orthorhombic Tl$_{2}$Zn$_{3}$S$_{4}$ in Ibam by r2SCAN+rVV10 -> volume 22.4 Å³/atom
rhombohedral Bi$_{6}$CdTe$_{4}$ in R$\bar{3}$m by r2SCAN+rVV10 -> volume 33.7 Å³/atom